At the ωB97M-V//r2SCAN+rVV10 level, the reaction Al* + 3 HCl(g) + THF(g) → Al vacancy holding 3 H + AlCl3(THF)(g) at a top Al atom (originally bonded to 3 O) on bare (0001) face of alpha-phase Al2O3 (1.37 nm² supercell) (remark: not checked against measurements) shows an overall reaction energy per removed atom of -2.90 eV.